crystal  symmetry  theory  result
rock salt europium telluride  No. 225  r2SCAN+rVV10  mean on-site interatomic force constant (IFC) for Eu 70 N/m; mean on-site interatomic force constant (IFC) for Te 76 N/m
CaAl2Se2S2  No. 66  r²SCAN  mean on-site interatomic force constant (IFC) for Ca 43 N/m; mean on-site interatomic force constant (IFC) for Al 194 N/m; mean on-site interatomic force constant (IFC) for Se 131 N/m; mean on-site interatomic force constant (IFC) for S 140 N/m
Cs2VF6  No. 63  r2SCAN+U  mean on-site interatomic force constant (IFC) for Cs 37 N/m; mean on-site interatomic force constant (IFC) for V 542 N/m; mean on-site interatomic force constant (IFC) for F 114 N/m
GaTiF6  No. 2  r2SCAN+U  mean on-site interatomic force constant (IFC) for Ga 359 N/m; mean on-site interatomic force constant (IFC) for Ti 355 N/m; mean on-site interatomic force constant (IFC) for F 135 N/m
LaFeSi2  Cmcm  r²SCAN  mean on-site interatomic force constant (IFC) for La 122 N/m; mean on-site interatomic force constant (IFC) for Fe 143 N/m; mean on-site interatomic force constant (IFC) for Si 129 N/m
BaCu2Se2  No. 62  r²SCAN  mean on-site interatomic force constant (IFC) for Ba 72 N/m; mean on-site interatomic force constant (IFC) for Cu 44 N/m; mean on-site interatomic force constant (IFC) for Se 100 N/m
strontium arsenide  No. 62  r2SCAN+rVV10  mean on-site interatomic force constant (IFC) for Sr 68 N/m; mean on-site interatomic force constant (IFC) for As 73 N/m
C8H8Cl2CoN2S2  No. 15  r2SCAN+rVV10  mean on-site interatomic force constant (IFC) for N 865 N/m; mean on-site interatomic force constant (IFC) for H 245 N/m; mean on-site interatomic force constant (IFC) for Co 168 N/m; mean on-site interatomic force constant (IFC) for C 755 N/m; mean on-site interatomic force constant (IFC) for S 237 N/m; mean on-site interatomic force constant (IFC) for Cl 63 N/m
cesium telluride  No. 62  r2SCAN+rVV10  mean on-site interatomic force constant (IFC) for Cs 24 N/m; mean on-site interatomic force constant (IFC) for Te 36 N/m
FrY3F10  No. 225  r²SCAN  mean on-site interatomic force constant (IFC) for Fr 83 N/m; mean on-site interatomic force constant (IFC) for Y 245 N/m; mean on-site interatomic force constant (IFC) for F 96 N/m
Mg2ZnBN3  P63/mmc  r²SCAN  mean on-site interatomic force constant (IFC) for Mg 168 N/m; mean on-site interatomic force constant (IFC) for Zn 163 N/m; mean on-site interatomic force constant (IFC) for B 594 N/m; mean on-site interatomic force constant (IFC) for N 336 N/m
Eu7Cl2F12  No. 174  r²SCAN  mean on-site interatomic force constant (IFC) for Eu 127 N/m; mean on-site interatomic force constant (IFC) for Cl 55 N/m; mean on-site interatomic force constant (IFC) for F 74 N/m
Bi2IrO6  No. 7  r²SCAN  mean on-site interatomic force constant (IFC) for Bi 171 N/m; mean on-site interatomic force constant (IFC) for Ir 563 N/m; mean on-site interatomic force constant (IFC) for O 170 N/m
calcite-type gallium borate  No. 167  r²SCAN  mean on-site interatomic force constant (IFC) for Ga 261 N/m; mean on-site interatomic force constant (IFC) for B 633 N/m; mean on-site interatomic force constant (IFC) for O 368 N/m
TaVO4  No. 13  r2SCAN+U  mean on-site interatomic force constant (IFC) for Ta 493 N/m; mean on-site interatomic force constant (IFC) for V 280 N/m; mean on-site interatomic force constant (IFC) for O 231 N/m
FeP2O7  No. 11  r2SCAN+U  mean on-site interatomic force constant (IFC) for Fe 160 N/m; mean on-site interatomic force constant (IFC) for P 787 N/m; mean on-site interatomic force constant (IFC) for O 337 N/m